First-principles data

rock-salt silver monobromide (space group #225) by PBEsol => lattice constant a 5.674 Å, density 6.826 g/cm³, mean distance to the nearest neighbour 2.837 Å, shortest distance from Ag to its first shell of neighbours 2.837 Å, longest distance from Ag to its first shell of neighbours 2.837 Å [experiment: a = 5.77 Å (fcc), density 6.473 g/cm³ (rock-salt)]
Sr2PdMgO4 (space group #123) by LDA => density of states within about 0.2 eV of the Fermi level 0.430 states/eV per atom
2H-silver nickel oxide (space group #194) by PET-OMat-S (machine-learned potential) => lowest optical phonon at the zone centre (negative if imaginary) 40.33 cm⁻¹
MoCoNiSi6 (space group #107) by SevenNet-l3i5 (machine-learned potential) (remark: without LO-TO splitting) => top optical phonon 422 cm⁻¹
HfNbN2 (space group #187) by PBE => volume 11.3 Å³ per atom
NbSe2, sheet, -2.4% uniaxial strain in its plane, at right angles to a shortest lattice vector by PBEsol => mean distance to the nearest neighbour 2.568 Å, height between the outermost atoms 3.358 Å, shortest distance from Nb to its first shell of neighbours 2.568 Å, longest distance from Nb to its first shell of neighbours 2.587 Å, transverse strain in the plane 0.977 %
HfSnO4 (space group P-4m2) by GW (G0W0@PBE) => calculated band gap 2.93 eV
bcc elemental iron (space group #229) by AM05 => net moment 2.16 μB per atom [experiment: saturation moment per atom 2.2 μB (bcc)]